Simulation summary

DFT-PBEsol run on rock salt InSe (Fm-3m) finished: elastic constant C44 = 13.05 GPa
DFT-PBEsol run on Cu3PS4 (P21) finished: computed band gap = 0.0 eV
DFT-PBE run on hafnium zirconium oxide HfZrO4 (Pc), at 8 GPa finished: mean electron mass = 1.70 electron masses
rev-vdW-DF2 run on niobium tungsten sulfide NbW3S8 (Imm2), (010) in-plane biaxial strain of -3% finished: density of states within about 0.4 eV of the Fermi level = 0.303 states/eV per atom, energy relative to the unstrained cell = 30.73 meV/atom, mean in-plane stress, positive in tension = -9.267 GPa
LDA+SOC run on LiAgS (P4/nmm) finished: mean electron mass = 0.16 electron masses
SevenNet-l3i5 (machine-learned potential) run on ruthenium platinum nickel silicide Ru2PtNiSi8 (R3m) finished: shear modulus (Hill average) = 18.53 GPa, Young's modulus (Hill average) = 53.50 GPa, elastic constant C11 = 166.7 GPa, elastic constant C12 = 136.5 GPa, elastic constant C13 = 154.8 GPa, elastic constant C33 = 241.3 GPa
GFN1-xTB (tight binding) run on GeSi7 (P-4m2), (001) in-plane biaxial strain of -1% finished: energy relative to the unstrained cell = 1.824 meV/atom, mean in-plane stress, positive in tension = -1.328 GPa
DFT-PBE run on Eu3STe2 (P-3m1) finished: density = 6.566 g/cm³, mean distance to the nearest neighbour = 3.116 Å, lattice constant a = 4.441 Å, lattice constant c = 11.00 Å, mean distance from the Eu site to its 6 nearest neighbours = 3.156 Å